At the PBEsol ΔSCF on r2SCAN+rVV10 geometries level, a surface Ru atom (bonded to 9 Ru, and to Hf of the adsorbate; 0.1 Å below the adsorbate-free surface's top heavy atom) beside intact adsorbed Hf(OiPr)4 on adsorbate-free Ru (0001) facet (θ = 0.63 nm⁻²) (remark: its lab check passed, but had no case like this) shows a Ru 3d5/2 binding energy (referenced to the Fermi level, calibrated to one measured line) of 279.49 eV and a Ru 3d5/2 CLS relative to the substrate component of -0.50 eV.